DFT results

[r2SCAN+rVV10] iPrOH adsorbed on amorphous SiO2 with 4.1 Si-CH3 per nm², coverage 0.69 per nm², intact (remark: one small patch, and a learned potential made the glass): q_ads (Bader, net) = 0.01 e, vacuum level shift upon adsorption = 0.04 eV
[rev-vdW-DF2] OH adsorbed on Mo(321): total net Bader charge summed over the adsorbate atoms = -0.61 e, work-function difference between the surface with and without the adsorbate, one adsorbate per 1.11 nm² = -0.12 eV, highest adsorbate normal-mode frequency (harmonic approximation) = 3634 cm^-1
[rev-vdW-DF2] Rh(EtCp)(chd) adsorbed on Rh(111) precovered with 10.2 H per nm², 1.57 nm² cell, chd: 1,3-cyclohexadiene: total net Bader charge summed over the adsorbate atoms = 0.22 e, work function change upon adsorption, ΔΦ = -1.39 eV, highest adsorbate normal-mode frequency (harmonic approximation) = 3134 cm^-1
[rev-vdW-DF2] cyclo[CCCH2CH2CCHCH2CH]* on Ru(0001): total net Bader charge summed over the adsorbate atoms = -0.99 e, work-function difference between the surface with and without the adsorbate, one adsorbate per 1.02 nm² = -0.89 eV, highest adsorbate normal-mode frequency (harmonic approximation) = 3007 cm^-1
[r2SCAN+rVV10] C2H6 on clean TiN(100), coverage 0.86 per nm², intact: q_ads (Bader, net) = -0.03 e, adsorption-induced work function change = -0.17 eV
[rev-vdW-DF2] Mo(N(CH3)2)4 adsorbed on Si-terminated tetragonal MoSi2(112) precovered with 3.6 N(CH3)2 per nm², 1.65 nm² cell: total net Bader charge summed over the adsorbate atoms = 0.25 e, work function change upon adsorption, ΔΦ = -0.86 eV, highest adsorbate normal-mode frequency (harmonic approximation) = 3040 cm^-1
[rev-vdW-DF2] Ir(cyclo[C(CHCH3)CHCHCHCH]) adsorbed at the (211) face of Ir: total net Bader charge summed over the adsorbate atoms = -0.12 e, work-function difference between the surface with and without the adsorbate, one adsorbate per 1.09 nm² = -1.10 eV, highest adsorbate normal-mode frequency (harmonic approximation) = 3108 cm^-1
[r2SCAN+rVV10] TiBr4 adsorbate on a bare m-ZrO2(-111) slab, coverage 0.75 per nm², intact: q_ads (Bader, net) = -0.26 e, vacuum level shift upon adsorption = 0.48 eV
[rev-vdW-DF2] CH3C(CH3)NC(CH3)NC(CH2)CH2/Cu(111): total net Bader charge summed over the adsorbate atoms = -0.24 e, work-function difference between the surface with and without the adsorbate, one adsorbate per 1.41 nm² = -1.41 eV, highest adsorbate normal-mode frequency (harmonic approximation) = 3108 cm^-1
[rev-vdW-DF2] Ni(acac) adsorbed on Al/Ni-terminated NiAl(110) precovered with 6.4 O per nm², 0.94 nm² cell, acac: acetylacetonate (remark: the surface itself rearranges; the search may have missed a lower arrangement of the layer): total net Bader charge summed over the adsorbate atoms = -0.94 e, work function change upon adsorption, ΔΦ = -1.39 eV, highest adsorbate normal-mode frequency (harmonic approximation) = 3108 cm^-1
[r2SCAN+rVV10] CH3/Si(100)-p(2×2), clean surface with buckled dimers, coverage 0.85 per nm², intact: q_ads (Bader, net) = -0.67 e, vacuum level shift upon adsorption = -0.25 eV, unsigned net spin moment of the adsorbate by Hirshfeld population analysis = 0.00 μB
[rev-vdW-DF2] Al(CH3)3 adsorbed on Al-terminated RuAl(100) precovered with 2.5 acac per nm², 1.61 nm² cell, acac: acetylacetonate: total net Bader charge summed over the adsorbate atoms = -0.02 e, work function change upon adsorption, ΔΦ = 0.39 eV, highest adsorbate normal-mode frequency (harmonic approximation) = 2986 cm^-1